Simulation summary

orthorhombic Fe₂OSe₃Zn₂ (space group #21) (with the lattice vectors of Fe₂Zn₂OTe₃) was studied in HSE06 (remark: doubtful: it relaxed to a cell whose proportions differ from the given one's by over 8%), where its calculated band gap Eg equals 1.62 eV. Within HSE06, rhombohedral Co₃RuY₂ (space group #166) is found to have a volume per atom of 17.1 A^3/atom.